According to r2SCAN+rVV10, a Ge atom (in Cl2Ge; bonded to 2 Cl, and to Ta of the surface) of reacted GeCl4 (split into Cl2Ge (on Ta) and 2 × Cl (on Ta)) on bare cubic TaN(100), distorted (coverage 0.65 per nm²) (remark: the thin slab distorts; the surface is metastable, as it has a lower form; other products may be lower) has a length of the shortest germanium–chlorine bond of 2.55 Å, a longest Ge–Cl bond length of 2.59 Å, a Ge–Ta bond length to the surface of 2.74 Å and a vertical offset Δz from the highest non-H atom of the pre-adsorption surface of 2.1 Å.